Computed values

C3Ge2Si4Sn (P3m1), neutral tin-on-carbon antisite defect (Sn_C) (site 2 of 3), 30 atoms per supercell
functional: DFT (PBEsol)
average outward displacement of the defect's nearest neighbors: 0.470 angstrom
greatest distance moved by any host atom: 0.682 angstrom

tungstenite (tungsten disulfide) (P6_3/mmc), neutral sulfur vacancy (V_S), 24-atom supercell at +2.4% (0001) epitaxial strain
functional: PBE+D3(BJ)
average outward displacement of the defect's nearest neighbors: -0.038 angstrom
greatest distance moved by any host atom: 0.042 angstrom

AlGaInSb3 (P1), neutral indium vacancy (V_In) (site 2 of 2), 24 atoms per supercell
functional: DFT (PBEsol)
average outward displacement of the defect's nearest neighbors: -0.442 angstrom
greatest distance moved by any host atom: 0.518 angstrom

Cd5Hg2Se8Zn (P1), neutral selenium vacancy (V_Se) (site 2 of 8), 32 atoms per supercell
functional: r2SCAN meta-GGA
average outward displacement of the defect's nearest neighbors: -0.229 angstrom
greatest distance moved by any host atom: 1.272 angstrom